DFT results

## Zr2TiSiO8 [Cmmm], -3% uniaxial strain along [100], other dimensions held
DFT (PBEsol) results
mean electron effective mass: 1.49 m_e